harmonic transition-state theory on r²SCAN+rVV10//rev-vdW-DF2 gives the bond-breaking step BH3* → BH2* + hydrogen adatom on molybdenum (321) with a preadsorbed N(CH3)2 density of 3.6 nm⁻² (1.11 nm² cell) (remark: the same calculation in rev-vdW-DF2 missed its lab check on clean surfaces' barriers; any barrier to entering the layer is left out) a log₁₀ of the reaction probability per gas-surface collision at 300 °C, without blocking by the layer of 0.0. harmonic transition-state theory on optB88-vdW//rev-vdW-DF2 gives the reaction Rh(acac)(cod)* → Rh(cyclo[CCH2CH2CHCHCH2CH2CH])(acac)* + H* on Rh(211) precovered with 11.2 B per nm² (1.78 nm² cell, acac: acetylacetonate, cod: 1,5-cyclooctadiene) (remark: the same calculation in rev-vdW-DF2 missed its lab check on clean surfaces' barriers; may be too fast, as any rise to the separated fragments isn't counted) a base-10 logarithm of the reactive sticking coefficient at 300 °C of 0.0. harmonic transition-state theory on RPBE//rev-vdW-DF2 gives the reaction Ir(MeCp)(chd)* → Ir(MeCp)* + chd* on Ir(111) precovered with 5.6 CO per nm² (1.61 nm² cell, chd: 1,3-cyclohexadiene) (remark: any barrier to entering the layer is left out; DFT didn't follow the whole path; may be too fast, as any rise to the separated fragments isn't counted) a log₁₀ of the reaction probability per gas-surface collision at 300 °C, without blocking by the layer of -29.0. harmonic transition-state theory on r²SCAN+rVV10//rev-vdW-DF2 gives the reaction Ru(EtCp)(dmpd)* → Ru(CH3C(CH2)CHC(CH2)CH2)(EtCp)* + H* on Ru(10-15) precovered with 5.9 CO per nm² (1.69 nm² cell, dmpd: 2,4-dimethylpentadienyl) (remark: the same calculation in rev-vdW-DF2 missed its lab check on clean surfaces' barriers; any barrier to entering the layer is left out; may be too fast, as any rise to the separated fragments isn't counted) a log₁₀ of the reaction probability per gas-surface collision at 300 °C, without blocking by the layer of 0.0. harmonic transition-state theory on RPBE//rev-vdW-DF2 predicts that SiH3N(CH3)2* → SiH2N(CH3)2* + H* on Co/Si-terminated CoSi(100) with 3.2 Me-amd per nm² (1.56 nm² cell, Me-amd: N,N'-dimethylacetamidinate) (remark: the layer has a lower arrangement that the search missed; any barrier to entering the layer is left out; may be too fast, as any rise to the separated fragments isn't counted) has a log₁₀ of the reaction probability per gas-surface collision at 300 °C, without blocking by the layer of -19.2.